{"compound": "Na2LiSbSe4", "space_group": "I-4, #82", "method": "r2SCAN", "heat of formation [eV/atom]": -0.88}
{"compound": "SrSnN2O8", "space_group": "C2/m", "method": "r2SCAN", "calculated lowest direct bandgap [eV]": 3.405}
{"compound": "LuIrCoIn", "space_group": "F-43m", "method": "OFR2", "cell volume per atom [Å³ per atom]": 16.5}
{"compound": "LuOsH6", "space_group": "R-3m, #166", "method": "SCAN+rVV10", "magnetic moment [μB/atom]": 0.11}